DFT results

- monoclinic ordered NaInSe₁.₅Te₀.₅ (space group C2): r²SCAN+D3(BJ)-ATM E_form -0.93 eV per atom
- hexagonal zirconium tantalum aluminum carbide ZrTa₂AlC₂ (space group P6₃/mmc): HSE (remark: doubtful: it includes the strain energy of another functional's geometry) E_form -0.80 eV per atom